Calculated properties

[DFT (r2SCAN)] zinc-blende GaAs (space group F-43m), As on Ga's site next to a vacancy of Ga, charge -1: net atomic charge from Bader analysis for one As atom 1.2 Å from the center of the defect = -0.24 e, net atomic charge from Bader analysis for one As atom 2.0 Å from the center of the defect = 0.06 e, average partial charge from Bader analysis of 2 arsenic atoms 3.0 Å away from the defect center = -0.52 e, average partial charge from Bader analysis of 2 arsenic atoms 3.2 Å away from the defect center = -0.45 e, average partial charge from Bader analysis of 2 gallium atoms 3.3 Å away from the defect center = 0.63 e, average partial charge from Bader analysis of 2 gallium atoms 3.4 Å away from the defect center = 0.62 e